First-principles data

rock-salt HfN in Fm-3m, (001) surface, 9.0 Å film | PW91 (remark: doubtful: it includes the strain energy of another functional's geometry) | γ_surf: 1.49 J/m²
Ta2V in I4/mmm, (110)-oriented surface, 4.5 Å thick layer | PET-MAD-S 1.6 (machine-learned potential) | γ_surf: 2.64 J/m²
KNaTe in Pnma, (001)-oriented surface, 18.7 Å thick layer | PET-OMat-S (machine-learned potential) | γ_surf: 0.26 J/m²
ordered Hf0.5Ti0.5MoC2 in C2/m, (010)-oriented surface, 4.7 Å thick layer | r²SCAN (remark: doubtful: it includes the strain energy of another functional's geometry) | γ_surf: 3.19 J/m²
B11 TiCu, (101)-oriented surface, 11.1 Å thick layer | PBE | γ_surf: 2.15 J/m²
Ti2NbCN2 in Imm2, (010)-oriented surface, 8.6 Å thick layer | MACE-MPA-0 (machine-learned potential) | γ_surf: 1.49 J/m²
HfTaN2 in P-6m2, (11-20)-oriented surface, 4.5 Å thick layer | PBEsol | γ_surf: 2.72 J/m²
InI in Cmcm, (100) surface, 9.5 Å film | PBEsol | γ_surf: 0.17 J/m²
epsilon-Ti2N in P4_2/mnm, (001)-oriented surface, 7.5 Å thick layer | revPBE | γ_surf: 2.65 J/m²
Ni2AuSn in Fm-3m, (110) surface, 8.6 Å film | PBE (remark: doubtful: it includes the strain energy of another functional's geometry) | γ_surf: 0.88 J/m²
TiGeO4 in Cmmm, (100)-oriented surface, 9.6 Å thick layer | r²SCAN (remark: doubtful: it includes the strain energy of another functional's geometry) | γ_surf: 0.90 J/m²
MnP-type IrSi, (100)-oriented surface, 11.1 Å thick layer | PBEsol | γ_surf: 2.86 J/m²